| Crystal | Space group | Method | Result |
|---|---|---|---|
| ZrMn<sub>2</sub> | R-3m | r2SCAN | μ_0M_s 0.51 T; degree of spin polarisation at the Fermi energy 25 % |
| Y<sub>2</sub>Zn<sub>3</sub> | Immm | r2SCAN | Y 4d partial density of states at the Fermi level per eV per Y atom 1.38; Zn 3d partial density of states at the Fermi level per eV per Zn atom 0.013 |